Computed values

compound  symmetry  system  method  remark  result
dissociative electron capture by ScH2(NH2) in the gas phase giving ScH2 + NH2⁻  -  -  B2GP-PLYP-D3(BJ)//ωB97X-D3(BJ)  not checked against measurements  thermochemical threshold energy at 0 K 3.77 eV
Σ49 (853)[-111] symmetric tilt grain boundary in bcc Ta  -  -  RPBE  the same calculation in r2SCAN missed its lab check  grain boundary energy 1.036 J/m²
KCu4As2  R-3m  r2SCAN structure  DFT-r2SCAN  -  ballistic conductance per area (across the (0001) plane) 0.0298 ×10¹⁵ S/m²; ballistic conductance per area (across the (10-10) plane) 0.463 ×10¹⁵ S/m²; ballistic conductance per area (across the (11-20) plane) 0.439 ×10¹⁵ S/m²; ballistic conductance per area (across the (10-11) plane) 0.458 ×10¹⁵ S/m²
hydroxylated α-quartz SiO2(0001) (9.7 geminal OH/nm²)  -  C atom (in C12H33HfN4; bonded to 3 H and C; C-C 1.53 Å; one of 3 alike) of reacted Hf(NEtMe)4 (turned into C12H33HfN4 (with H from the slab, on O)), surface coverage 0.70 nm⁻²  HSE06 ΔSCF on r2SCAN+rVV10 geometries  its lab check passed, but had no case like this; other products may be lower  core-level C 1s binding energy (from the vacuum level of the adsorbate-free surface, calibrated to one measured line) 290.02 eV
orthorhombic zirconium platinum germanide (ZrPtGe)  Pnma, No. 62  r²SCAN geometry, b < a < c setting  PBEsol + Boltzmann transport with a constant mean free path  the same calculation in r2SCAN missed its lab check; its Fermi surface is small, so slight doping could change this greatly  ordinary weak-field Hall coefficient at 295 K (negative if electron-like) (field along a) -166 ×10⁻¹⁰ m³/C; ordinary weak-field Hall coefficient at 295 K (negative if electron-like) (field along b) 48.6 ×10⁻¹⁰ m³/C; ordinary weak-field Hall coefficient at 295 K (negative if electron-like) (field along c) 101 ×10⁻¹⁰ m³/C; ordinary weak-field Hall coefficient at 295 K (negative if electron-like) (averaged over directions) -5.29 ×10⁻¹⁰ m³/C
tetragonal iridium silicide (Ir3Si)  I4/mcm, No. 140  -  r2SCAN+rVV10//rev-vdW-DF2  not checked against measurements  harmonic free energy of formation at 200 °C -0.397 eV/atom; harmonic free energy of formation at 300 °C -0.397 eV/atom; harmonic free energy of formation at 400 °C -0.397 eV/atom
Rh4 cluster adsorbed on the bare theta-TaN(0001) surface with Ta termination  -  lowest-energy non-flat-lying structure  DFT-PBEsol  -  shortest Rh-Rh distance within the cluster 2.53 Å; shortest distance to a surface Ta atom 2.52 Å; net Bader charge on the cluster -2.06 e; net Hirshfeld spin moment on the cluster 0.0 μB; adhesion energy against the free cluster frozen in this shape (positive if bound) 14.74 eV
gas-phase dissociative ionization e⁻ + 1-C6H12 → CH2CHCH2CH2 + C2H5⁺ + 2 e⁻  -  parent molecule: 1-hexene  PBE0-D3(BJ)//ωB97X-D3(BJ)  -  thermochemical threshold energy at 0 K 11.75 eV
the reaction SiICH2CHCH2* → SiCH2CHCH2* + I* on Si-terminated PtSi(011) (axes b < a < c)  -  -  RPBE//rev-vdW-DF2  not checked against measurements  reaction energy (each species adsorbed separately) -0.36 eV
Sc_Ti at the 180° (100) domain wall in tetragonal PbTiO3  -  film lattice parameters a and b pinned to SrTiO3, defect charge -1, on site (0.5, 0.5, 0.5) of the non-polar prototype cell, one defect in every 65 Å² of wall plane, wall held planar throughout its motion  r2SCAN+rVV10  not checked against measurements; uncorrected for its images' field, which can attract the wall  barrier for the wall to step through the defect (easier direction) 0.191 eV; barrier for the wall to step through the defect (harder direction) 0.192 eV; highest overall climb for the wall to pass the defect (easier direction) 0.423 eV; highest overall climb for the wall to pass the defect (harder direction) 0.424 eV
wurtzite AlN  P6_3mc, No. 186  Sn-on-Al substitution, charge state -1, free-carrier scattering neglected, defect concentration 1 × 10²⁰ cm⁻³, directionally averaged  HSE06 (partly with r2SCAN force constants) + T-matrix and Boltzmann transport  the same calculation in r2SCAN missed its lab check on dopants that give free carriers; the defect's scattering is probably a little low  lattice thermal conductivity at 300 K (with only the defect's force-constant change) 128 W/(m K)
amorphous In-Ga-Zn oxide (In:Ga:Zn = 3:1:1)  -  In atom (neighbours O at 2.07, 2.13, 2.17 and 2.40 Å; H at 1.82 Å; nearest metal Ga at 3.13 Å; 1.82 Å from the defect) at interstitial H (charge -1; as H on metal; nearest metals In at 1.8 Å, In at 2.2 Å, Ga at 2.6 Å, In at 2.8 Å and In at 3.4 Å)  LAK on r2SCAN geometries  such values missed their lab check, which had only other elements; a learned potential made the glass; usually not the lowest form at this charge; includes a lasting rearrangement of the glass  quadrupole coupling C_Q of ¹¹⁵In 351 MHz; field-gradient asymmetry η 0.57
Heusler LiRhGa2  -  -  PBEsol + Boltzmann transport with electron-phonon scattering  the same calculation in r2SCAN missed its lab check  phonon-limited resistivity at 295 K 16.1 μΩ cm; electron mean free path at 295 K, as ρλ over the phonon-limited resistivity 4.95 nm
gas-phase electron-impact dissociative ionization MgI + e⁻ → I⁺ + Mg + 2e⁻  -  -  PBE0-D3(BJ)//ωB97X-D3(BJ)  not checked against measurements  thermochemical threshold energy at 0 K 12.42 eV
Mg–Ar pair (neutral atoms, isolated)  -  ΔE = E_pair − ΣE_atom, lowest electronic state identified  scalar-relativistic r2SCAN  not checked against measurements  interaction energy (0.9 Å apart) 94.56 eV; interaction energy (1 Å apart) 67.78 eV; interaction energy (1.1 Å apart) 48.44 eV; interaction energy (1.2 Å apart) 33.97 eV; interaction energy (1.3 Å apart) 23.48 eV; interaction energy (1.4 Å apart) 16.14 eV
amorphous InGaZnO4 (cooled at 270 K/ps)  -  O atom (bonded to 1 In, 1 Ga and 2 Zn; 2.87 Å from the defect) at interstitial H (charge +1; as a hydroxyl; nearest metals Zn at 2.5 Å, Ga at 2.6 Å, In at 2.6 Å, Zn at 2.9 Å and In at 3.1 Å)  LAK on r2SCAN geometries  such values missed their lab check; a learned potential made the glass  quadrupole coupling C_Q of ¹⁷O 2.32 MHz